Simulation summary

Crystal, Space group, Functional, Result
CaPd2P2, "I4/mmm, No. 139", r2SCAN, stiffness coefficient c11 189 GPa; stiffness coefficient c12 64.4 GPa; stiffness coefficient c13 97.5 GPa; stiffness coefficient c33 210 GPa; stiffness coefficient c44 59.7 GPa; stiffness coefficient c66 34.1 GPa
Pt5In2S6, "P21/c, No. 14", r2SCAN, stiffness coefficient c44 12.7 GPa; stiffness coefficient c55 18.1 GPa; stiffness coefficient c66 39.3 GPa; stiffness coefficient c15 -0.1 GPa; stiffness coefficient c25 5.0 GPa; stiffness coefficient c35 -9.9 GPa